Simulation summary

Q: What does SevenNet-0 (machine-learned potential) give for Ba3Bi2P4 [C2/c, No. 15] (remark: doubtful: it relaxed to a cell whose proportions differ from the given one's by over 8%)?
A: The volume is 32.7 Å³/atom.

Q: What does GGA-PBEsol give for CsF2H [P6_3/mmc, No. 194]?
A: The volume is 22.9 Å³/atom.

Task: estimate the HSE12s result for Al5Rh2Ti [P2/m, No. 10].
Answer: volume 14.5 Å³/atom

Q: What does GGA-PBEsol give for AsGaIn4Sb4 [R3m, No. 160] (+0.5% axial strain in the [0001] direction)?
A: The volume is 32.4 Å³/atom.

Task: estimate the PET-OMAD-S (machine-learned potential) result for CdPbSn2Te4 [P2/m, No. 10].
Answer: volume 30.6 Å³/atom

Task: estimate the GGA-PBEsol result for Ba2CuO6Os [I4/m, No. 87] (-4.5% biaxial strain parallel to (001)).
Answer: volume 13.1 Å³/atom

Q: What does GGA-PBEsol give for TiGaCl6 [R-3]?
A: The volume is 21.5 Å³/atom.

Q: What does Stillinger-Weber (force field) give for Hg3S2Se2Zn [Cmm2, No. 35] (-3% axial strain in the [100] direction)?
A: The volume is 25.0 Å³/atom.

Task: estimate the GGA-PBEsol result for AlInSb2 [R3m, No. 160] (+1% biaxial strain parallel to (0001)).
Answer: volume 32.3 Å³/atom

Task: estimate the HSE result for Au4CoRu4 [I4/mmm, No. 139] (-1.2% biaxial strain parallel to (100)) (remark: doubtful).
Answer: volume 15.3 Å³/atom

Q: What does GGA-PBEsol give for BiP3Y4 [Cmmm, No. 65]?
A: The volume is 23.9 Å³/atom.

Task: estimate the MACE-MPA-0 (machine-learned potential) result for Au4CuSn4 [I-42m, No. 121].
Answer: volume 22.8 Å³/atom

Q: What does GGA-PBEsol give for RuTa15 [Pm-3m, No. 221] (external pressure of 10 GPa)?
A: The volume is 16.6 Å³/atom.

Q: What does SevenNet-l3i5+D3(BJ) (machine-learned potential) give for LaFCl2 [P63/mmc] (+1.6% biaxial strain in the (0001) plane)?
A: The volume is 24.6 Å³/atom.

Q: What does HISS give for GaMn4Nb4Ni4Zn3 [P-43m, No. 215]?
A: The volume is 13.0 Å³/atom.

Q: What does MACE-MPA-0 (machine-learned potential) give for Ge2HfNiRu2 [P-4m2, No. 115]?
A: The volume is 15.3 Å³/atom.